Crystal & Symmetry & Case & Theory & V/N [Å³/atom] \\
\hline
SrPbHf2O6 & Imm2 & +1% uniaxial strain along [001] & DFT-r2SCAN & 13.9 \\